Calculated properties

Y4Au3Li in P4/mmm, +1.2% biaxial strain parallel to (001) | DFT (PBEsol) | frequency of the lowest Γ-point optical mode (negative values denote imaginary frequencies): 36.84 cm-1
In2GaAsSb2 in P3m1, +1.5% (0001) biaxial strain, out-of-plane dimension fixed | DFT (PBEsol) | frequency of the lowest Γ-point optical mode (negative values denote imaginary frequencies): 24.61 cm-1
LaNi2As2 in I4/mmm, +1.5% biaxial strain parallel to (001) | HSE06 hybrid DFT | frequency of the lowest Γ-point optical mode (negative values denote imaginary frequencies): 23.67 cm-1
MgPtNiAl in F-43m | DFT (PBEsol) | frequency of the lowest Γ-point optical mode (negative values denote imaginary frequencies): 130.6 cm-1